First-principles data

Formula & Symmetry & Functional & Calculated E_g [eV] \\
\hline
Cu2K2CsCl7 & Cmce & r²SCAN+rVV10 & 0.66 \\